According to ωB97X-D3(BJ), gaseous Ru(NH2NH)(CH3)(CO)2 has a μ of 4.00 D. According to PBEsol, the band of the O-H stretch of OH bonded to Hf (the 2nd highest in wavenumber of 3 such; one mode per cell) at the reacting site before the step Hf-O-H* + SiH(NMe2)3 → Hf-O-SiH(NMe2)2* + HNMe2 (earlier: HfCl4 binds at O-H and loses Cl as HCl, then H2O replaces the grafted group's Cl with OH, releasing HCl (three times)) on α-cristobalite SiO2(101) with 4.9 single silanols per nm² (1.6 nm² cell) has a d_avg of the bonds involved in the stretching mode of 0.969 angstrom.